DFT results

We ran HSE06 hybrid DFT on NbMo4Pt2Cu (space group P-4m2) (remark: without LO-TO splitting) and found that its highest optical phonon frequency at Γ is 303 cm-1.

When YAu2Zn3 (space group P6/mmm) is calculated with DFT (PBEsol) (remark: without LO-TO splitting), the highest optical phonon frequency at Γ is 241 cm-1.

We ran DFT (PBEsol) on TiO2 (space group P3221) (remark: without LO-TO splitting) and found that its highest optical phonon frequency at Γ is 975 cm-1. Experimentally, TiO2 (rutile, P42/mnm) has a highest zone-centre phonon of 826 cm⁻¹ (single crystal, B2g mode).

We ran PET-OMat-S (machine-learned potential) on γ′-TiCo3 ((110) plane strained biaxially by -1.2%) (remark: without LO-TO splitting) and found that its highest optical phonon frequency at Γ is 302 cm-1.

We ran PET-MAD-S 1.6 (machine-learned potential) on Sr2PdH4 (space group I4/mmm) (remark: without LO-TO splitting) and found that its highest optical phonon frequency at Γ is 1718 cm-1.

When LaRu2Ga3 (space group P6/mmm) is calculated with DFT (PBEsol) (remark: without LO-TO splitting), the highest optical phonon frequency at Γ is 263 cm-1.

We ran HSE06 hybrid DFT on MgGeP2 (space group I-42d) (remark: without LO-TO splitting) and found that its highest optical phonon frequency at Γ is 393 cm-1.

We ran r2SCAN meta-GGA on Ag2SiSe3 (space group P21/c) (remark: without LO-TO splitting) and found that its highest optical phonon frequency at Γ is 461 cm-1.

When Pb4MgS5 (space group R-3m) (constrained to the Pb4CdS5 lattice) is calculated with r2SCAN meta-GGA (remark: without LO-TO splitting), the highest optical phonon frequency at Γ is 278 cm-1.

We ran r2SCAN meta-GGA on ordered AlAs0.8Sb0.2 (space group I-4) (-1.6% uniaxial strain parallel to [001]) (remark: without LO-TO splitting) and found that its highest optical phonon frequency at Γ is 354 cm-1.

We ran MACE-MPA-0 (machine-learned potential) on TiNiCu2 (space group P4/nmm) (remark: without LO-TO splitting) and found that its highest optical phonon frequency at Γ is 267 cm-1.

When CoSb3 (space group Im-3) (at 1.5 GPa) is calculated with r2SCAN meta-GGA (remark: without LO-TO splitting), the highest optical phonon frequency at Γ is 276 cm-1. In the lab, CoSb3 (skutterudite, Im-3) at ambient pressure shows a highest zone-centre phonon of 275 cm⁻¹ (highest infrared-active F_u mode, far-infrared spectroscopy).